monoclinic KLiSi10O21 in P2/c by HSE06 → computed bandgap energy 6.58 eV